bare Cu(111) surface, surface Cu atom (bonded to 9 Cu, and to C of the adsorbate; 0.1 Å above the adsorbate-free surface's top heavy atom; one of 2 alike) beside intact adsorbed W(CO)6, adsorbate coverage of 1.14 per nm² by r2SCAN ΔSCF on r2SCAN+rVV10 geometries (remark: its lab check passed, but had no case like this; at best metastable, as a reacted form is lower) -> Cu 2p3/2 core-level binding energy (CLBE, Fermi-level reference, aligned to one measured peak) 933.39 eV, Cu 2p3/2 binding energy shift relative to the substrate peak 0.59 eV, initial-state component of the Cu 2p3/2 binding energy shift with respect to the substrate line 0.81 eV, final-state (screening) contribution to the Cu 2p3/2 binding energy shift from the substrate line -0.22 eV